DFT results

With MS-PBEl, we obtain for Ti2NiPd3Si2Ge2 (C2) (remark: doubtful: it includes the strain energy of another functional's geometry) a mixing enthalpy with respect to I4mm TiNi2SiGe and I4mm TiPd2SiGe of 7.877 meV atom⁻¹.
With r²SCAN, we obtain for Li2CN2 (I4/mmm) a heat of formation of -0.84 eV atom⁻¹.